Compound & Space group & Case & Functional & DOS within ~0.2 eV of EF [states/eV per atom] & ΔE vs. the undeformed cell [meV atom⁻¹] & Uniaxial tensile stress (negative in compression) [GPa] \\
\hline
tetragonal LiMgLaPd2 & I-4m2 & ε_[100] = -0.8%, uniaxial & DFT (PBEsol) & 0.485 & 0.243 & -0.461 \\